Computed values

Compound  Symmetry  System  Theory  Remark  Result
FeTi2O2(PO4)2  P21/c  -  r2SCAN+U  without scattering by spins  r2SCAN+U phonon thermal conductivity in the a direction at 300 K from Boltzmann transport theory 3.71 W/(m K); κ_lat,b (300 K, BTE, r²SCAN+U) 3.79 W/(m K); phonon thermal conductivity in the c direction at 300 K from the BTE with r2SCAN+U force constants 2.94 W/(m K); largest principal value of the r2SCAN+U BTE lattice thermal conductivity tensor at 300 K 4.38 W/(m K); directionally averaged isotopically pure lattice thermal conductivity κ_lat at 300 K from the Boltzmann transport equation with r²SCAN+U 3.69 W/(m K)
Ni4CuAl3  Cmmm  spin-orbit: if heavy  anisotropic Eliashberg theory in r2SCAN  -  anisotropic Eliashberg Tc (r2SCAN, with any spin-orbit correction) 0.0 K
cobalt digermanide  Fm-3m  -  r2SCAN  -  E_f -0.01 eV atom⁻¹
Y6RuO12  R-3  -  r2SCAN  without scattering by electrons or spins  BTE-calculated LTC along the a axis at 300 K using r2SCAN 3.01 W/(m K); lattice thermal cond. κ_latt ∥ b (T = 300 K, r2SCAN, Boltzmann eq.) 3.01 W/(m K); c-axis κ_lat at 300 K from first-principles Boltzmann transport (r²SCAN) 3.74 W/(m K); direction-averaged phonon thermal conductivity of the isotopically pure crystal at 300 K from the Boltzmann transport equation with r2SCAN 3.25 W/(m K); r2SCAN Boltzmann-transport lattice thermal conductivity κl along the best-conducting direction at 300 K 3.74 W/(m K)